Relaxed structures from a DFT study of N on O's site next to interstitial H in HfO2 (Pca21); on the O site with 3 Hf at a mean 2.10 Å

They can include metastable forms, forms that only their symmetry keeps from distorting, and reference structures, such as a clean host or a free molecule. Many lattices were held, and may come from another functional. Learned potentials proposed many of the starting structures, and made any amorphous part.

A supercell with the defect (1 H, 48 Hf, 1 N and 95 O atoms, charge -1, net moment 1 μB), relaxed in HSE06:
145
Lattice="-5.2461 -10.0602 5.0588 -5.2461 5.0301 -10.1176 5.2461 -5.0301 -10.1176" pbc="T T T"
Hf -0.179 -1.122 -17.731
O -1.427 0.185 -16.456
O -1.415 -4.858 -16.42
N -0.652 -2.157 -15.805
H 0.092 -1.599 -15.381
Hf -2.472 -1.163 -15.159
Hf -2.473 -6.239 -15.128
Hf 0.181 -3.959 -15.15
O -3.826 -5.162 -13.912
O -1.214 -4.865 -13.884
O -3.861 -0.175 -13.896
O -1.232 0.192 -13.921
O -4.498 -7.751 -13.533
O -4.548 -2.845 -13.354
O -1.919 -7.214 -13.339
O 0.687 -2.891 -13.319
O -1.958 -2.138 -13.293
Hf -2.901 -8.885 -12.571
Hf -5.425 -6.191 -12.649
Hf -0.184 -6.232 -12.617
Hf 2.438 -3.856 -12.643
Hf -2.794 -3.845 -12.622
Hf -0.186 -1.172 -12.643
Hf -2.79 1.175 -12.645
O -1.365 -9.859 -11.384
O -4.029 -5.223 -11.378
O 1.216 -5.221 -11.371
O -1.406 -4.837 -11.366
O 3.835 -4.846 -11.4
O -4.024 -0.185 -11.372
O -1.404 0.195 -11.381
O -3.932 -10.428 -11.324
O -5.956 -7.179 -10.85
O -3.301 -7.901 -10.789
O -0.694 -7.187 -10.799
O -3.329 -2.866 -10.806
O 1.921 -2.865 -10.819
O -5.944 -2.16 -10.825
O -0.703 -2.16 -10.808
O -3.324 2.174 -10.833
Hf -5.051 -8.906 -10.182
Hf -2.407 -11.257 -10.112
Hf 0.178 -8.895 -10.116
Hf -2.445 -6.193 -10.09
Hf 2.796 -6.194 -10.115
Hf -5.073 -3.856 -10.11
Hf 0.174 -3.855 -10.11
Hf -2.45 -1.165 -10.107
Hf -5.058 1.188 -10.096
O -1.213 -9.877 -8.855
O -6.456 -4.849 -8.861
O 4.008 -4.796 -8.88
O -1.217 0.188 -8.856
O -3.849 -10.274 -8.844
O -3.836 -5.212 -8.847
O 1.404 -5.223 -8.845
O -1.214 -4.84 -8.842
O -3.842 -0.186 -8.844
O -6.46 0.193 -8.842
O -1.912 -12.235 -8.285
O -4.532 -7.881 -8.311
O 0.711 -7.894 -8.293
O -7.168 -7.194 -8.306
O -1.914 -7.197 -8.283
O 3.339 -7.191 -8.304
O -4.548 -2.865 -8.287
O 0.701 -2.861 -8.301
O -7.159 -2.177 -8.319
O -1.925 -2.167 -8.293
O -4.523 2.187 -8.308
Hf -0.171 -11.231 -7.58
Hf -2.819 -8.892 -7.595
Hf 2.456 -8.886 -7.576
Hf -5.42 -6.218 -7.586
Hf -0.172 -6.207 -7.577
Hf -8.042 -3.866 -7.605
Hf -2.802 -3.854 -7.57
Hf 2.449 -3.848 -7.587
Hf -5.433 -1.183 -7.578
Hf -0.176 -1.17 -7.589
Hf -2.805 1.184 -7.561
O -4.036 -10.249 -6.32
O 1.209 -10.244 -6.319
O -1.411 -9.859 -6.328
O -9.273 -5.219 -6.336
O -4.037 -5.224 -6.32
O 1.205 -5.209 -6.318
O -6.659 -4.84 -6.333
O -1.412 -4.842 -6.318
O -4.019 -0.24 -6.328
O -1.391 0.174 -6.334
O -0.723 -12.222 -5.799
O -3.329 -7.893 -5.774
O 1.927 -7.883 -5.779
O -5.958 -7.2 -5.775
O -0.698 -7.189 -5.759
O -8.572 -2.854 -5.84
O -3.324 -2.878 -5.753
O 1.917 -2.863 -5.77
O -5.954 -2.174 -5.758
O -0.703 -2.174 -5.777
O -3.271 2.073 -5.701
Hf 0.179 -13.895 -5.084
Hf -2.452 -11.226 -5.062
Hf -5.076 -8.884 -5.052
Hf 0.179 -8.88 -5.051
Hf -2.452 -6.205 -5.053
Hf -2.438 -1.182 -5.056
Hf -7.697 -6.19 -5.045
Hf -5.087 -3.868 -5.046
Hf 0.171 -3.855 -5.048
O -3.841 -10.246 -3.799
O -1.215 -9.866 -3.802
O -9.117 -5.196 -3.805
O -3.837 -5.222 -3.793
O -6.46 -4.872 -3.815
O -1.222 -4.839 -3.792
O -3.828 -0.231 -3.773
O -1.212 0.181 -3.804
O -1.925 -12.213 -3.241
O -4.541 -7.887 -3.248
O -7.167 -7.201 -3.235
O -1.92 -7.192 -3.239
O -4.546 -2.881 -3.227
O 0.706 -2.856 -3.242
O -1.911 -2.178 -3.245
Hf -2.801 -8.88 -2.527
Hf -5.424 -6.186 -2.532
Hf -0.173 -6.191 -2.517
Hf -2.795 -3.861 -2.524
Hf -0.174 -1.172 -2.526
O -4.023 -10.252 -1.276
O -1.404 -9.846 -1.268
O -4.012 -5.227 -1.264
O -1.4 -4.832 -1.259
O -3.319 -7.895 -0.715
O -5.932 -7.211 -0.73
O -3.325 -2.859 -0.716
O -0.702 -2.161 -0.709
Hf -2.435 -11.238 -0.006
Hf -5.067 -8.897 -0.002
Hf -2.445 -6.201 0.003
O -3.84 -10.253 1.251
O -3.831 -5.216 1.265
O -4.542 -7.89 1.796
